Calculated properties

crystal  symmetry  theory  calculated bandgap energy [eV]  experiment
CuAlTe2  I-42d  HSE06 hybrid DFT  2.20  band gap 2.06 eV
ordered Ba₀.₇₅Sr₀.₂₅Te₀.₅Se₀.₅  R3̄m  HSE06 hybrid DFT  2.32  -
BaThS₃  Pnma  HSE06 hybrid DFT  3.56  -
Al₃H₆B₂C₃P₅O₂₀  P2₁  HSE06 hybrid DFT  6.73  -
GaV4Te4Se4  F-43m  r²SCAN+rVV10  0.31  -
gallia  P6₁  r2SCAN meta-GGA  3.36  Ga2O3 (C2/m): band gap 4.9 eV (bulk)
Mg₄Ga₆Se₁₃  I4̄3m  r²SCAN+rVV10  1.61  -
In2Si2O7  P21/c  r2SCAN meta-GGA  3.59  -
Al₃AsSe₃  Cmc2₁  HSE06 hybrid DFT  2.61  -
Mg₂RhAgSb₂  P4̄2m  HSE06 hybrid DFT  0.00  -
uranyl pyrovanadate  P2₁/c  DD-r²SCANH with spin-orbit coupling  5.08  -
NaSn₂I₅  Cmcm  HSE06 hybrid DFT  1.76  -